amorphous gallium zinc oxide with an atomic Ga:Zn ratio of 1:1, Ga atom (bonded to 4 O; 3.85 Å from the defect) at interstitial H (charge -1; as H on metal; nearest metals Zn at 1.7 Å, Ga at 1.8 Å, Zn at 2.6 Å, Ga at 2.7 Å and Zn at 2.7 Å); LAK on r²SCAN geometries (remark: such values missed their lab check; a learned potential made the glass; usually not the lowest form at this charge); ⁷¹Ga C_Q: 13.1 MHz
amorphous In-Ga-Zn-O (In:Ga:Zn = 1:4:1), Ga atom (neighbours O at 1.79, 1.80, 1.89 and 1.91 Å; nearest metal In at 2.80 Å; 2.71 Å from the defect) at an O vacancy (charge +2; the missing O was bonded to 3 Ga; nearest metals Ga at 2.4 Å, Ga at 2.7 Å, Ga at 2.9 Å, Ga at 3.3 Å and Ga at 3.5 Å); LAK on r²SCAN geometries (remark: such values missed their lab check; a learned potential made the glass); ⁷¹Ga C_Q: -23.6 MHz; electric-field-gradient (EFG) asymmetry η: 0.43